Simulation summary

Task: estimate the PBEsol on rescaled r2SCAN geometries result for a free-standing 1.13 nm thick (100) film of HfN in Fm-3m (5 atomic layers) (remark: not checked against measurements).
Answer: energy per atom relative to the bulk crystal at 0 K 0.216 eV/atom and energy relative to bulk, normalised to the nominal surface area (T = 0 K) 1.72 J m-2

Q: What does r2SCAN+rVV10 give for a Ru atom (in HO4Ru; bonded to 4 O) of reacted RuO4 (turned into HO4Ru (with H from the slab, on Ge)) on Ge(100)-(2×1), with one OH and one H on each dimer, and every OH on the same side of the row (coverage 0.78 per nm²) (remark: other products may be lower)?
A: The shortest Ru–O bond length is 1.64 Å, the d_max(Ru–O) is 2.10 Å and the height above the topmost non-hydrogen atom of the adsorbate-free surface is 1.1 Å.

Q: What does TASK on r2SCAN geometries give for BAs (F-43m) with Be on 1.56% of the B sites (5.7×10²⁰ cm⁻³) (periodic array of neutral dopants, at the undoped r2SCAN lattice, no spin-orbit coupling) (remark: not checked against measurements)?
A: The Fermi level position below the valence band maximum of the undoped host at the same hole concentration with a jellium background is 0.285 eV.

Task: estimate the r2SCAN+rVV10 result for a single Zr adatom on one-layer WS2 (remark: the adatom is metastable, as it's lower once it enters or rearranges the surface).
Answer: nearest-neighbor S distance at the lowest-energy site 2.48 Å, perpendicular height over the clean surface's highest atom, in the most favorable site 1.69 Å, Bader charge in the ground-state adsorption site 1.06 e and adatom local spin magnetic moment, magnitude, by Hirshfeld analysis at the energetically most favourable site 2.14 μB

Q: What does r²SCAN give for In in I4/mmm (body-centred tetragonal structure, in shear on (011) along [11-1], other stresses relaxed) (remark: in r2SCAN the structure is unstable, or nearly so, even before it's strained)?
A: The bond length d of the most stretched In–In pair at a shear strain of 0% is 3.227 Å, the bond length d of the most stretched In–In pair at a shear strain of 1.4% is 3.241 Å, the bond length d of the most stretched In–In pair at a shear strain of 2.4% is 3.254 Å, the bond length d of the most stretched In–In pair at a shear strain of 3% is 3.262 Å, the bond length d of the most stretched In–In pair at a shear strain of 3.5% is 3.270 Å and the bond length d of the most stretched In–In pair at a shear strain of 3.9% is 3.274 Å.

Q: What does HSE06 ΔSCF on r2SCAN geometries give for an O atom (neighbours In at 2.16 Å (which has 5 O), In at 2.21 Å (5 O), In at 2.32 Å (5 O), Zn at 2.48 Å (5 O); 1.65 Å from the defect) at an O vacancy (charge +2; the missing O was bonded to 3 In and 1 Zn; nearest metals In at 2.0 Å, Zn at 2.3 Å, In at 2.4 Å, In at 2.7 Å and In at 3.5 Å) in amorphous In-Zn oxide (In:Zn = 1:3) (remark: not checked against measurements; a learned potential made the glass; includes a lasting rearrangement of the glass; without the cell's charged background, about 0.2 eV higher per unit of positive charge)?
A: The O 1s BE shift vs. mean O BE of the defect-free film is -0.12 eV.

Q: What does HSE06 (relaxed in HSE06) give for oxygen interstitial defect in a-In-Ga-O, In/Ga = 1/5 (site whose q = 0 relaxed structure is a peroxide, Ga–O distances 1.97 and 2.01 Å to one O and 1.92 and 2.02 Å to its partner, n-type limit with EF at the CBM, ½O2 reservoir) (remark: a learned potential made the glass; not checked against measurements, and a related check on crystals missed; one site in one model; includes a lasting rearrangement of the glass)?
A: The E_f (q = -2) is -1.97 eV.

Q: What does PBEsol on r2SCAN+rVV10 geometries give for an antipolar Pbca Hf0.5Zr0.5O2 (001) slab in vacuum (6 cation layers) (Miller indices referred to a 10.0 × 5.2 × 5.1 Å cell, alternating Hf and Zr planes, under -1.5% biaxial strain, clean surfaces) (remark: not checked against measurements; it may have no barrier to the lower form; only metastable)?
A: The E_surf (mean of both faces, relative to the equally strained crystal) is 1.70 J m-2, the formation energy from unstrained monoclinic (P21/c) bulk is 512.1 meV per cation and the abs(E_vac(top face) − E_vac(bottom face)) is 0.00 eV.